triclinic C16H4F6P2Se2 (space group P-1, triclinic) / r2SCAN+D3(BJ) / incompressibility 13 GPa